We ran r²SCAN ΔSCF on a nearest-neighbor In_Ge–As_Ge pair in alpha-Ge (at the measured lattice, charge 0, atom: In with 3 Ge at 2.55 to 2.56 Å and 1 As at 2.62 Å, part of the defect) (remark: such values missed their lab check, which had only other elements; one k-point can split like atoms by about 0.3 eV) and found that its core-level In 3d binding-energy shift (relative to In on Ge's site at charge -1) is 0.50 eV, its initial-state part of the In 3d shift (relative to In on Ge's site at charge -1) is 0.45 eV and its final-state (screening) part of the In 3d shift (relative to In on Ge's site at charge -1) is 0.05 eV.

We ran optB88-vdW//rev-vdW-DF2 on the reaction Al(CH3)3* → Al(CH3)2* + CH3* on Al/Sc-terminated Al3Sc(111) precovered with 2.5 Me-amd per nm² (2.03 nm² cell, Me-amd: N,N'-dimethylacetamidinate) (remark: the same calculation in rev-vdW-DF2 missed its lab check on clean surfaces' barriers; the barrier may be too high, as the path starts above the reactants' lowest state; the surface itself rearranges; the layer rearranges into a higher form than its reference, and a lower one may exist; the clean surface's cell may differ in width) and found that its energy of the transition state less that on the clean surface, both relative to the gas is 0.33 eV.

When MoO2Cl2* dissociation into MoO2Cl* and Cl* on Si-terminated Mo3Si(110) with 11.8 preadsorbed O atoms per nm² (supercell area of 1.35 nm²) is calculated with rev-vdW-DF2 (remark: this method missed its lab check on clean surfaces' barriers; the layer has a lower arrangement that the search missed; the surface itself rearranges; the layer rearranges into a higher form than its reference, and a lower one may exist), the energy of the transition state less that on the clean surface, both relative to the gas is 1.91 eV.

When the second transition structure along the aqueous reaction pathway for water-induced Si–O scission in SiO2 modeled as a Si(OSiH3)F2-OSiH3 cluster (2 further explicit waters, in pure water, associative path; at this point: H transfer) is calculated with B3LYP-D4/C-PCM, the Si-O distance (bond to the leaving group) is 1.693 Å and the magnitude of the imaginary frequency is 47 cm-1.

When the (32-51) twin interface in hcp Zr is calculated with DFT-r2SCAN, the shortest Zr-Zr distance is 2.80 Å.

We ran r²SCAN ΔSCF on r²SCAN+rVV10 geometries on a Cl atom (in AlCl2; bonded to Al, and to Zn of the surface) of reacted AlCl3 (split into AlCl2 (on O and Zn) and Cl (on Zn)) on ZnO(0001) (wurtzite, hydroxylated, 5.6 bridging OH/nm²) (surface coverage 0.92 nm⁻²) (remark: its lab check passed, but had no case like this; the slab has an unscreened polarization field; the slab's own field lowers the top's lines by roughly 0.2 eV against the substrate's; other products may be lower) and found that its core-level Cl 2p3/2 binding energy (from the vacuum level of the adsorbate-free surface, calibrated to one measured line) is 202.80 eV.

We ran DFT-r2SCAN on near-interfacial F_i defect in an a-HfO2/a-InGa3Zn2O8 stack (host a-InGa3Zn2O8, depth from interface 1: 5.4 Å, bonded neighbors: 1 Ga at q = +1, 2 Zn at q = -1) (remark: one site in one model; includes a wider rearrangement of the stack; involves a charge at which the stack's own anions bond to each other; the defect moves or rebonds away from this site; the same calculation in HSE06 missed its lab check) and found that its effective correlation energy U (charge 0) is -1.41 eV.

We ran RPBE//rev-vdW-DF2 on the reaction CoCp2* → Co(Cp)* + (Cp)* on Co/Si-terminated CoSi(100) precovered with 20.5 Co per nm² (supercell area of 1.56 nm²) (remark: may include the slab's own magnetism; the path may rise further; only an estimate, as no saddle converged) and found that its energy of the transition state relative to the gas-phase reactant is 1.40 eV.

We ran dielectric-dependent r²SCAN hybrid on r²SCAN geometries on interstitial Zn at the perfect screw dislocation in GaAs in No. 216 (Burgers vector 1/2⟨110⟩, line along ⟨110⟩, core structure: glide set, reconstructed with a double period, one defect per 16.0 Å of line) (remark: the same calculation in r2SCAN missed its lab check in Si) and found that its binding energy to the dislocation (positive if they attract, Fermi level at mid-gap, charge 0 at the core and +2 in the bulk) is 2.32 eV.

We ran DFT-r2SCAN on a nearest-neighbor Ga_Al–Be_Al pair in wurtzite AlN in No. 186 (charge -1, atom: Ga with 4 N at 1.93 to 1.97 Å, part of the defect) and found that its Bader charge of Ga (ground state) is 1.59 e.

When a Ge dangling bond (backed by three Ge) near the interface of HfO2 on Ge(001) (0.6 Å into the Ge from interface 1, the upper (001) face of Ge against HfO2, total charge 0, reaction: Ge-H → H in one of that atom's back bonds) is calculated with DFT-r2SCAN (remark: one path at one site in one model; the bonds that change differ from those named; the reactants have a lower arrangement; only H's modes are counted; not checked against measurements), the zero-point correction to the forward barrier (with hydrogen) is -0.088 eV, the zero-point correction to the forward barrier (with deuterium) is -0.062 eV, the zero-point correction to the reverse barrier (with hydrogen) is -0.064 eV, the zero-point correction to the reverse barrier (with deuterium) is -0.045 eV, the zero-point correction to the reaction energy (with hydrogen) is -0.024 eV and the zero-point correction to the reaction energy (with deuterium) is -0.017 eV.

When the reaction ZnEt* → Zn* + Et* (further dissociation; following ZnEt2 → ZnEt* + Et*; the grafted Zn is bonded to two O of the surface) on adsorbate-free anatase TiO2(101) (1.16 nm² supercell) is calculated with transition-state theory on rev-vdW-DF2//r²SCAN+rVV10 (remark: not checked against measurements; a lower path may exist), the log10 of the rate constant of crossing the barrier in s⁻¹ (100 °C) is -7.7, the log10 of the rate constant of crossing the barrier in s⁻¹ (200 °C) is -3.5, the log10 of the rate constant of crossing the barrier in s⁻¹ (300 °C) is -0.7 and the log10 of the rate constant of crossing the barrier in s⁻¹ (400 °C) is 1.2.

When a nearest-neighbor F_O–B_Be pair in bromellite (BeO) (charge -2, C1 symmetry, local vibrational mode: the only one, mainly a stretch of O-B) is calculated with DFT-r2SCAN (remark: may lie within the host's longitudinal optical band), the share of the mode's kinetic energy (on the defect's B) is 0.23, the share of the mode's kinetic energy (on an O 1.46 Å from the defect's B) is 0.16, the share of the mode's kinetic energy (on a nearby Be) is 0.09 and the angle of the motion from the c axis (for the defect's B) is 39 degrees.

We ran r²SCAN on PBEsol geometries on randomly distributed Ni_Cu substitutional defects in CuAl2 in No. 140 (concentration 19% on the copper sublattice, 6.2 per 100 sites overall) and found that its rough share of the projected density of states at the Fermi level (on Cu) is 40 %, its rough share of the projected density of states at the Fermi level (on Al) is 40 % and its rough share of the projected density of states at the Fermi level (on Ni) is 20 %.

When an added W atom in a-HfO2 (EF − E_VBM = Eg/2) is calculated with PBEsol on r²SCAN geometries (remark: not checked against measurements; a learned potential made the glass; this method may prefer other sites), the most stable charge state is 5 e.

We ran DFT-r2SCAN on a nearest-neighbor N_i–P_N pair in hexagonal GaN (charge +1, C1 symmetry, local vibrational mode: the highest of 6 found about its light atoms) and found that its share of the mode's kinetic energy (on an N 1.74 Å from the defect's P) is 0.42, its share of the mode's kinetic energy (on the defect's P) is 0.17, its share of the mode's kinetic energy (on an N 1.78 Å from the defect's P) is 0.15, its share of the mode's kinetic energy (on a nearby N) is 0.10 and its share of the mode's kinetic energy (on a Ga 1.93 Å from the defect's N) is 0.02.